Calculations on K<sub>2</sub>Cd<sub>3</sub>GeP<sub>4</sub> in P-3m1, no. 164 with r2SCAN yield a calculated smallest valence-to-conduction band separation at the same k-point of 0.24 eV.